Calculated properties

## Nb1 Si4 Ti3 (space group #47)
PET-OMat-S (machine-learned potential) results
bulk modulus B_0: 138 GPa

## ordered HgS0.2Te0.8 (space group #139)
PET-OMat-S (machine-learned potential) results
bulk modulus B_0: 42 GPa

## cubic VC, at 3 GPa
GGA-PBEsol results
bulk modulus B_0: 338 GPa

## N1 Nb1 Ta1 (space group #129)
GGA-PBEsol results
bulk modulus B_0: 276 GPa

## L12 Pt3Fe
r²SCAN results
remark: not the ground state
bulk modulus B_0: 247 GPa

## delta-YH2 (space group #225)
r²SCAN results
bulk modulus B_0: 85 GPa
expt.: bulk modulus = 86.4 GPa

## Co2 Fe3 Ni1 (space group #10)
MEAM (force field) results
bulk modulus B_0: 203 GPa

## B2NP (space group P-6m2)
MACE-MPA-0+D3(BJ) (machine-learned potential) results
bulk modulus B_0: 121 GPa

## ordered Hf0.5Zr0.5S2 (space group #119)
GGA-PBEsol results
bulk modulus B_0: 57 GPa

## Cs (space group Im-3m)
GGA-PBE results
bulk modulus B_0: 2 GPa
expt.: bulk modulus = 2 GPa (measurement temperature between 1 and 300 K)

## chalcopyrite ZnSnAs2 (space group I-42d)
LDA results
bulk modulus B_0: 64 GPa

## Mo2 Nb1 Ni1 (space group #225)
MACE-MPA-0 (machine-learned potential) results
bulk modulus B_0: 231 GPa